Task: estimate the PBEsol result for Pd4Sc3Li (space group No. 229).
Answer: formation energy from the elements -0.77 eV per atom

Task: estimate the HSE06 result for MoHfCN (space group No. 157).
Answer: electronic DOS in a window of about ±0.4 eV centered on the Fermi energy 0.336 states/eV per atom

Q: What does HSE06 give for SnWV6 (space group No. 200)?
A: The Poisson's ratio (Voigt–Reuss–Hill average) is 0.318, the vL (polycrystal) is 6.006 km/s, the transverse sound velocity vt of the polycrystalline aggregate is 3.101 km/s and the Debye characteristic temperature from elastic data is 425.8 K.

Q: What does MS-PBEl give for Ga2BAs3 (space group No. 119) (ε_biax = +1.5% in the (001) plane)?
A: The E(ε) − E(0) is 4.540 meV per atom and the average in-plane stress (tensile positive) is 2.041 GPa.

Q: What does r2SCAN give for Mo3VN4 (space group No. 164)?
A: The formation energy from the elements is -0.69 eV per atom.

Q: What does SevenNet-0 (machine-learned potential) give for BiAgCd (space group No. 186)?
A: The lowest Γ-point phonon frequency excluding acoustic modes (imaginary reported as negative) is 30.96 cm-1.

Q: What does GFN1-xTB (tight binding) give for B2NP (space group No. 115) (uniaxial strain ε = +1% along [001])?
A: The E(ε) − E(0) is 1.084 meV per atom and the uniaxial tensile stress (negative in compression) is 3.925 GPa.

Q: What does HSE06 give for TlNb8 (space group No. 69) (at the lattice parameters of Nb8Al)?
A: The electronic DOS in a window of about ±0.2 eV centered on the Fermi energy is 0.664 states/eV per atom.

Task: estimate the HSE06 result for ZnCd2CaSe4 (space group No. 160) (at p = 1 GPa).
Answer: calculated Eg 1.80 eV

Task: estimate the r2SCAN result for In2AlPd9 (space group No. 71).
Answer: electronic DOS in a window of about ±0.4 eV centered on the Fermi energy 0.455 states/eV per atom

Task: estimate the LC-ωPBE result for ordered Cs0.5Rb0.5SrBi (space group No. 99).
Answer: calculated lowest direct bandgap 5.448 eV

Q: What does PET-OMAD-S (machine-learned potential) give for Cu2PdY (space group No. 225)?
A: The atomic volume is 16.0 Å^3/atom.

Task: estimate the r2SCAN result for Hf2Y (space group No. 166).
Answer: crystal density 9.746 g/cm3, average nearest-neighbor distance ⟨dNN⟩ 3.136 Å, length of lattice vector a 3.313 Å, c 23.97 Å and mean Hf-site bond distance (CN = 12) 3.268 Å

Task: estimate the HSE06 result for Cd3Se2Te (space group No. 156) (remark: without LO-TO splitting).
Answer: highest Γ-point phonon frequency 195 cm-1

Task: estimate the r2SCAN result for Mg2CdNd (space group Fm-3m).
Answer: calculated Eg 0.00 eV

Q: What does SCAN+rVV10 give for ZrHf2CN2 (space group No. 156)?
A: The formation energy from the elements is -1.76 eV per atom.